Crystal, Symmetry, Case, Theory, ΔE_f [eV atom⁻¹]
perovskite CaZrS3, Pnma, -, r²SCAN+rVV10, -2.05
hexagonal Na2PdP, P63/mmc, -, r2SCAN, -0.44
monoclinic Li5Ta3S10, C2/m, ISPIN = 1, r2SCAN, -1.26
cubic Hf3Co8Ni12B6, Fm-3m, -, r2SCAN, -0.35